r²SCAN+rVV10 run on C24H16Cd2N14O6 [#2] finished: distance to the next valence band = 0.04 eV
r2SCAN meta-GGA run on CsK3Au2H6 [#164] finished: distance to the next valence band = 0.00 eV
r²SCAN+rVV10 run on C16H17N3O3 [#2] finished: distance to the next valence band = 0.05 eV
r²SCAN+rVV10 run on C13H14BClN4O4 [#2] finished: distance to the next valence band = 0.00 eV